Q: What does PBEsol on HSE06 geometries give for the model's 17 Hf atoms bonded to seven O in the amorphous HfO2 in a stack of HfO2/Ge(001) (remark: atoms' shifts narrowly missed their lab check; one small model of the interface; the frozen core made Hf's shifts 21% too large in test molecules)?
A: The average initial-state binding-energy shift ΔE_B of the Hf 4f level from its mean in the interior of the amorphous HfO2 is -0.02 eV, the lowest value of the initial-state Hf 4f core-level shift (CLS) with the mean line inside the a-HfO2 layer taken as zero is -0.46 eV and the max initial-state ΔE_B(Hf 4f) relative to the average E_B inside the amorphous HfO2 is 0.47 eV.

Task: estimate the RPBE result for the Si vacancy on the Si-terminated B20-RhSi(110) surface (unreconstructed surface, lowest-energy termination) (remark: the same calculation in r2SCAN missed its lab check on pure metals' adatoms; a lower path may exist).
Answer: activation energy for migration across [001] 1.92 eV and activation energy for diffusion perpendicular to [001] (formation + migration), stoichiometric crystal at 300 °C 2.46 eV

Q: What does LAK on r2SCAN geometries give for an O atom (bonded to 3 In and 1 Zn; 3.09 Å from the defect) at an O vacancy (charge 0; the missing O was bonded to 3 In and 1 Zn; nearest metals Zn at 1.9 Å, In at 2.1 Å, In at 2.2 Å, In at 2.7 Å and Zn at 3.3 Å) in amorphous In-Zn-O with In:Zn = 1:1 (remark: such values missed their lab check; a learned potential made the glass; the structure isn't a minimum in HSE06; it may ionize in a larger cell)?
A: The nuclear quadrupole coupling constant C_Q of ¹⁷O is 3.40 MHz.

Task: estimate the RPBE//rev-vdW-DF2 result for CH2CHCHC adsorbed on Al-terminated θ-CuAl2(001) (remark: the same calculation in rev-vdW-DF2 missed its lab check).
Answer: formation energy with CH4(g) and H2(g) as reference states 4.99 eV

Task: estimate the ωB97M-V//ωB97X-D3(BJ) result for the gas-phase dissociative ionization e⁻ + IrO2F2 → IrOF2⁺ + O + 2 e⁻ (remark: not checked against measurements).
Answer: minimum energy thermochemically required for the reaction at 0 K 13.43 eV

Task: estimate the r2SCAN+rVV10//rev-vdW-DF2 result for Ir(cyclo[CCH2CH2CHCHCH2CH2CH])(MeCp) adsorbed on Ir(211) (remark: the same calculation in rev-vdW-DF2 missed its lab check; some starts fell apart, so it may be short-lived).
Answer: formation energy referenced to solid Ir and gas-phase CH4 and H2 10.74 eV

Task: estimate the ωB97M-V without VV10//ωB97X-D3(BJ) result for gaseous SiHF (name: fluorosilylene).
Answer: electric dipole moment 1.05 D and mean static electronic polarizability ⟨α⟩ 4.79 Å³

Task: estimate the transition-state theory on rev-vdW-DF2//r2SCAN+rVV10 (no better than guessing on published processes) result for the initial uptake of HfCl4 with no inhibitor on clean (111) surface of copper in comparison with amorphous HfO2 bearing 6.7 OH per square nanometer (p_precursor = 10 Pa) (remark: this method missed its lab check on sticking probabilities; first steps on ideal surfaces, not a film's selectivity; one patch of a glass that a learned potential made; the limits are for a further step that takes 1 s or no time; this approach missed its lab check on selectivity; uptake on HfO2 may be too high).
Answer: lower limit of log10 r_uptake(Cu(111)) − log10 r_uptake(HfO2) at 150 °C -8.8, lower limit of log10 r_uptake(Cu(111)) − log10 r_uptake(HfO2) at 250 °C -10.2, lower limit of log10 r_uptake(Cu(111)) − log10 r_uptake(HfO2) at 350 °C -11.1, upper bound on log10 of the uptake-rate ratio, Cu(111) to HfO2, at 150 °C 0.0, upper bound on log10 of the uptake-rate ratio, Cu(111) to HfO2, at 250 °C 0.0 and upper bound on log10 of the uptake-rate ratio, Cu(111) to HfO2, at 350 °C -0.1